Computed values

Formula & Space group & System & Method & Remark & Result \\
\hline
BaIn$_{2}$Te & Cmcm & - & r2SCAN+rVV10 & - & net magnetization 0.0 μ_B/atom \\
ordered Mg$_{0.25}$Hg$_{0.5}$Zn$_{0.25}$S & P$\bar{4}$m2 & - & HSE & - & calculated E$_{g}$ 1.8 eV \\
CsScW$_{2}$O$_{8}$ & P$\bar{3}$m1 & - & r²SCAN & - & crystallographic density D$_{x}$ 4.65 g/cm3; cohesive energy 6.32 eV per atom \\
LiYSe$_{2}$ & Cm & gap: HSE06, wavelength: 589, thickness: 500 & r2SCAN with independent particles and HSE06's gap, where absorption reaches 1 per μm & by direct transitions alone, 1.29 eV above the indirect gap & photon energy at which the absorption coefficient reaches 1 μm⁻¹ 2.92 eV \\
YP8I3 & P-1 & - & HSE & - & calculated smallest direct band-gap energy E$_{g}$,dir 0.72 eV; calculated E$_{gap}$ with SO coupling 0.70 eV \\
LiTiIn$_{4}$ & Pmmm & - & r²SCAN & - & site magnetic moment (max.) 1.32 Bohr magnetons; saturation magnetic polarisation J$_{s}$ 0.00 T; spin polarization ratio at the Fermi energy (absolute value) 0.0 %; E(lowest non-FM order) − E(FM) -54 meV per magnetic atom \\
Na$_{4}$AuPbSb & R3m & - & r²SCAN & - & net magnetization 0.0 μ_B/atom \\
HgReO$_{4}$ & P$\bar{1}$ & - & r²SCAN & - & net magnetization 0.0 μ_B/atom \\
Hf$_{2}$GeN$_{2}$I$_{4}$ & Pm & - & HSE & - & calculated E$_{g}$ 2.0 eV \\
TlPbSe$_{2}$ & P4/mmm & - & r²SCAN & - & volume per atom 28 A^3/atom \\
Ba$_{3}$Sc$_{2}$O$_{5}$Te & P4/mmm & - & HSE & - & calculated smallest direct band-gap energy E$_{g}$,dir 2.70 eV; crystallographic density D$_{x}$ 5.65 g/cm3; energy above the convex hull of competing phases -5 meV per atom \\
Hf$_{2}$TcIn & P4/mmm & - & r²SCAN & - & ρ$_{ph}$(300 K) along the best-conducting direction (r2SCAN) 26.18 uOhm cm; r2SCAN electrical resistivity anisotropy ratio (max/min) 1.07; electrical resistivity due to phonon scattering at 77 K, calculated with Ziman's formula and the r2SCAN functional 4.65 uOhm cm; phonon-limited temperature coefficient of resistivity α (r2SCAN, 300 K) 0.357 % per K; Drude relaxation time at 300 K (r2SCAN) 22.8 fs; unscreened plasma frequency ω$_{p}$ from the r²SCAN functional 2.80 eV \\